{"formula": "RbCrC2O6", "sg": "R-3, no. 148", "xc": "r²SCAN+U", "magnetization [T]": 0.27}
{"formula": "UIn2KCl8", "sg": "P2/m, no. 10", "xc": "r²SCAN+rVV10", "magnetization [T]": 0.030}
{"formula": "CrSc2C3", "sg": "Pbam, no. 55", "xc": "r2SCAN", "magnetization [T]": 0.19, "P(EF) [%]": 15}
{"formula": "MnKF4", "sg": "P2_1/c, no. 14", "xc": "r²SCAN+U", "magnetization [T]": 0.55}